Calculations on MgCd₂ZnSe₄ (space group I-4) with Boltzmann equation in r²SCAN+rVV10 yield a lattice thermal conductivity anisotropy ratio κ_max/κ_min at 300 K (BTE, r2SCAN) of 1.09, a lowest directional κL at 300 K (r2SCAN, phonon BTE) of 4.80 W/mK, a r2SCAN+vdW average phonon linewidth-to-frequency ratio at 300 K of 1.5 % and a directionally averaged lattice thermal conductivity κL at 300 K from the r2SCAN phonon BTE of 5.07 W/mK.
Calculations on Mg₂VO₃ (space group P-3m1) with Boltzmann equation in r²SCAN (remark: without scattering by spins) yield a lattice thermal conductivity anisotropy ratio κ_max/κ_min at 300 K (BTE, r2SCAN) of 1.32, a lowest directional κL at 300 K (r2SCAN, phonon BTE) of 25.15 W/mK and an average κL (r2SCAN, 300 K) of 30.51 W/mK.
Calculations on ordered Ga₁.₇₅Al₀.₂₅O₃ (space group P-1) with Boltzmann equation in r²SCAN yield a lattice thermal conductivity anisotropy ratio κ_max/κ_min at 300 K (BTE, r2SCAN) of 1.53, a lattice thermal conductivity along the least conductive direction at 300 K (r2SCAN) of 10.6 W/mK, an average frequency-normalised phonon linewidth at 300 K (Boltzmann transport, r2SCAN) of 1.30 % and a directionally averaged lattice thermal conductivity κL at 300 K from the r2SCAN phonon BTE of 13.25 W/mK.
With Boltzmann equation in r²SCAN, we obtain for BaRuTeO₆ (space group P312) (remark: without scattering by spins) a lattice thermal conductivity anisotropy ratio κ_max/κ_min at 300 K (BTE, r2SCAN) of 1.98, a lowest directional κL at 300 K (r2SCAN, phonon BTE) of 3.26 W/mK and an average κL (r2SCAN, 300 K) of 5.38 W/mK.
With Boltzmann equation in r²SCAN, we obtain for lanthanum orthoferrite (LaFeO₃) (remark: without scattering by spins) a lattice thermal conductivity anisotropy ratio κ_max/κ_min at 300 K (BTE, r2SCAN) of 1.26, a lowest directional κL at 300 K (r2SCAN, phonon BTE) of 3.88 W/mK, a directionally averaged lattice thermal conductivity κL at 300 K from the r2SCAN phonon BTE of 4.35 W/mK and a mean phonon thermal conductivity κph at 300 K and 20 nm grain size calculated with the r2SCAN functional of 2.17 W/mK.
Calculations on BaSnP (space group P4/nmm) with Boltzmann equation in r²SCAN (remark: without scattering by electrons; metallic, and in good metals electrons carry most of the heat; the lattice part leaves out scattering by electrons, so may be too high) yield a lattice thermal conductivity anisotropy ratio κ_max/κ_min at 300 K (BTE, r2SCAN) of 1.24, a lowest directional κL at 300 K (r2SCAN, phonon BTE) of 0.84 W/mK and an average κL (r2SCAN, 300 K) of 0.913 W/mK.
With Boltzmann equation in r²SCAN, we obtain for Mn₃OF₅ (space group C2/m) (remark: without scattering by spins) a lattice thermal conductivity anisotropy ratio κ_max/κ_min at 300 K (BTE, r2SCAN) of 1.37, a lowest directional κL at 300 K (r2SCAN, phonon BTE) of 3.72 W/mK and an average κL (r2SCAN, 300 K) of 4.23 W/mK.
With Boltzmann equation in r²SCAN+rVV10, we obtain for AgAl₅S₈ (space group F-43m) a lattice thermal conductivity anisotropy ratio κ_max/κ_min at 300 K (BTE, r2SCAN) of 1.00, a lowest directional κL at 300 K (r2SCAN, phonon BTE) of 3.44 W/mK, a r2SCAN+vdW average phonon linewidth-to-frequency ratio at 300 K of 2.1 % and a directionally averaged lattice thermal conductivity κL at 300 K from the r2SCAN phonon BTE of 3.44 W/mK.
Calculations on Zn₃MnSe₄ (space group P-43m) with Boltzmann equation in r²SCAN (remark: without scattering by spins) yield a lattice thermal conductivity anisotropy ratio κ_max/κ_min at 300 K (BTE, r2SCAN) of 1.00, a lowest directional κL at 300 K (r2SCAN, phonon BTE) of 12.67 W/mK, a directionally averaged lattice thermal conductivity κL at 300 K from the r2SCAN phonon BTE of 12.67 W/mK and a mean phonon thermal conductivity κph at 300 K and 20 nm grain size calculated with the r2SCAN functional of 3.13 W/mK.
Calculations on Cu₃SbTe₄ (space group I-42m) with Boltzmann equation in r²SCAN (remark: without scattering by electrons; metallic, and in good metals electrons carry most of the heat; the lattice part leaves out scattering by electrons, so may be too high) yield a lattice thermal conductivity anisotropy ratio κ_max/κ_min at 300 K (BTE, r2SCAN) of 1.24, a lowest directional κL at 300 K (r2SCAN, phonon BTE) of 5.13 W/mK and a directionally averaged lattice thermal conductivity κL at 300 K from the r2SCAN phonon BTE of 5.93 W/mK. Experiment gives Cu3SbTe4 (phase not stated) a thermal conductivity of 5 W/(m K) (300 K).
With Boltzmann equation in r²SCAN+rVV10, we obtain for HgInAsSe (space group R3m) (remark: without scattering by electrons) a lattice thermal conductivity anisotropy ratio κ_max/κ_min at 300 K (BTE, r2SCAN) of 1.78, a lowest directional κL at 300 K (r2SCAN, phonon BTE) of 0.98 W/mK and a directionally averaged lattice thermal conductivity κL at 300 K from the r2SCAN phonon BTE of 1.49 W/mK.
Calculations on Y₄AuTe₃ (space group Cmmm) with Boltzmann equation in r²SCAN+rVV10 (remark: without scattering by electrons; metallic, and in good metals electrons carry most of the heat; the lattice part leaves out scattering by electrons, so may be too high) yield a lattice thermal conductivity anisotropy ratio κ_max/κ_min at 300 K (BTE, r2SCAN) of 1.35, a lowest directional κL at 300 K (r2SCAN, phonon BTE) of 7.37 W/mK and a direction-averaged lattice thermal conductivity κL at 300 K from dispersion-corrected r2SCAN of 8.9 W/mK.